AuNbS3 in P21/m by r2SCAN+rVV10 → elastic constant (C11) 183 GPa, elastic constant (C12) 28.0 GPa, elastic constant (C13) 30.2 GPa, elastic constant (C22) 170 GPa, elastic constant (C23) 18.7 GPa, elastic constant (C33) 50.5 GPa
BaCa2Ga2Al3 in P63/mmc by r2SCAN meta-GGA → interband ε2 (3 eV) 13, interband ε2 (5 eV) 5.7
Rb2TaSeCl5 in I4mm by r2SCAN+rVV10 shifted to the HSE06 gap → refractive index at long wavelengths 1.97, electronic permittivity 3.89, refractive index at 589 nm 2.08, birefringence at long wavelengths 0.247, birefringence at 589 nm 0.354, Abbe number 11
La4Bi2Te in I-42d by r2SCAN+rVV10 → bulk modulus 57 GPa
C26H22MnN12 in P-1 by r2SCAN+rVV10 → mean Bader basin volume (Mn) 10.4 Å³, mean Bader basin volume (C) 10.5 Å³, mean Bader basin volume (N) 13.9 Å³, mean Bader basin volume (H) 6.1 Å³
CoNi in C2/m by r2SCAN meta-GGA → width of hyperbolic range 0.00 eV, mean interband ε2 from 800 to 2500 nm 39
CeGdCu2O2Te2 in P4mm by r2SCAN shifted to the HSE06 gap → computed onset above band gap 0.43 eV, onset of direct absorption at 10 per μm 3.48 eV, direct absorption at 589 nm 0.00 per μm, efficiency of an ideal solar cell 0.5 μm thick by direct absorption 9.7 %
ScZr2Zn2 in Cmcm by r2SCAN meta-GGA → interband ε2 (3 eV) 15, interband ε2 (5 eV) 6.3
Sr2Ni(PO4)2 in P21/c by r2SCAN+U → mean Bader charge (Sr) 1.69 e, mean Bader charge (Ni) 1.40 e, mean Bader charge (P) 3.86 e, mean Bader charge (O) -1.56 e
LaMoPO in P4/nmm by r2SCAN meta-GGA → wavelength (dip in reflectance) 450 nm, reflectance (dip in reflectance) 37 %
La4Bi2SbAs in P2/m by r2SCAN+rVV10 → resistivity times mean free path along worst axis 242 ×10⁻¹⁶ Ω m²
PaCo5P2 in Immm by r2SCAN meta-GGA → electrons per atom (filled shells, Pa 6d) 3.4, band centre from the Fermi level (filled shells, Pa 6d) -3.55 eV, electrons per atom (filled shells, Pa 5f) 1.7, band centre from the Fermi level (filled shells, Pa 5f) -1.59 eV, electrons per atom (filled shells, Co 3d) 7.9, band centre from the Fermi level (filled shells, Co 3d) -2.11 eV
LaRuSn2 in Cmcm by r2SCAN meta-GGA → wavelength (dip in reflectance) 440 nm, reflectance (dip in reflectance) 38 %
Pt4Zn3In in I4/mmm by r2SCAN meta-GGA → permittivity at 633 nm (ε1) -4.6, permittivity at 633 nm (ε2) 12
SrRhO3 in Pnma by r2SCAN meta-GGA → site moments (Rh) 0.50 μB
Pd4BiAs3 in Imm2 by r2SCAN meta-GGA → field gradient Vzz (Bi) -16.1 ×10²¹ V/m², field gradient's asymmetry (Bi) 0.68, quadrupole coupling size (Bi) 164 MHz, highest NQR line (Bi) 26.3 MHz
SrRuRh2Ga4 in R-3m by r2SCAN meta-GGA → elastic constant (C11) 221 GPa, elastic constant (C12) 92.2 GPa, elastic constant (C13) 49.4 GPa, elastic constant (C33) 133 GPa, elastic constant (C44) 51.5 GPa, elastic constant (C14) -21.2 GPa
Mg4Ag2Ga in R-3m by r2SCAN meta-GGA → interband ε2 (0.5 eV) 95, interband ε2 (0.75 eV) 73, interband ε2 (1 eV) 42, interband ε2 (1.25 eV) 28, interband ε2 (1.5 eV) 26, interband ε2 (2 eV) 20
C13H12O3 in P21 by r2SCAN+rVV10 → hole mass (along a) 1.2 m_e, hole mass (along b) 15 m_e, hole mass (normal to the ab plane) 50 m_e
PSI in P212121 by r2SCAN+rVV10 → volume 29.1 Å³/atom
LiIn2CrF6 in Fm-3m by r2SCAN+U shifted to the HSE06 gap → onset of direct absorption at 10 per μm 4.57 eV, direct absorption at 589 nm 0.00 per μm, efficiency of an ideal solar cell 0.5 μm thick by direct absorption 1.0 %
CuCo4S8 in F-43m by r2SCAN meta-GGA → nearest neighbours (Co–S) 2.22 Å, nearest neighbours (Cu–S) 2.22 Å
LaPdPtGa2 in P4/nmm by r2SCAN meta-GGA → states at the Fermi level 0.60 per eV per atom
Hf5MoRu4 in P4/mmm by r2SCAN meta-GGA → absorption of a small sphere in water (400 to 700 nm) 12 μm²/μm³, absorption of a small sphere in water (700 to 1350 nm) 5.0 μm²/μm³